compound, space group, case, functional, volume [A^3/atom]
K2Cd2SPo2, C2/m, -, LDA, 32.3
Co2LaMgP2, P-3m1, -, PBEsol, 15.3
ordered Hf0.5Zr0.5O2, P-4m2, -, LDA, 10.7
ordered Hf1.5Ti0.5Rh, P4mm, -0.75% (001) biaxial strain, r2SCAN, 17.6